Task: estimate the rev-vdW-DF2 result for Co(iPr-amd) adsorbed on Co/Si-terminated CoSi2(110) (iPr-amd: N,N'-diisopropylacetamidinate) (remark: this method missed its lab check).
Answer: formation energy ΔE_f with respect to solid cobalt and gaseous CH₄, NH₃ and H₂ 4.28 eV

Task: estimate the r2SCAN+rVV10 result for tricarbonyl(trimethylenemethane)ruthenium adsorbed on a full inhibitor layer of 1,3-dimethylimidazol-2-ylidene (bound by IMe → C5H7N2* + ½ H2; 3.4 per nm²), less one molecule per cell, on Cu (111), bare (1.48 nm² cell).
Answer: minimum interatomic distance between O of the adsorbed molecule and H of the inhibitor layer 2.48 Å, vertical position of the precursor's Ru atom relative to the topmost non-hydrogen atom of the unperturbed layer, positive above 1.5 Å and net Bader charge on the adsorbed molecule -0.04 e